Compound  Space group  Method  Formation energy [eV/atom]
Pd5Tl2Se2  P4/mmm  r²SCAN+rVV10  -0.35
Li3Co5O10  C2/m  r²SCAN+U  -1.43
TaPtAl  F-43m  DFT-HSE06  -0.83
Cd2OF2  Cc  rev-vdW-DF2  -1.78
Ga2Al4O9  P-3c1  DFT-r2SCAN  -2.89
Y2NI2  P-3m1  r²SCAN+rVV10  -1.63
RbAlSiTe4  Ama2  r²SCAN+rVV10  -0.60
Ba3Cd2Sb4  C2/m  r²SCAN+rVV10  -0.96
Ba2AcN2I  Pc  DFT-r2SCAN  -1.25
NaHgF3  R3c  DFT-r2SCAN  -2.13
Ca3In10Sb2Te  P4/mmm  DFT-r2SCAN  -0.47
AgCu2AsTe4  I-42m  DFT-r2SCAN  -0.05